{"compound": "HfPd2In", "space_group": "P4/mmm, No. 123", "system": "neutral Hf_In defect, 32 atoms per supercell", "method": "HISS", "density of states within about 0.4 eV of the Fermi level [states/eV per atom]": 0.324}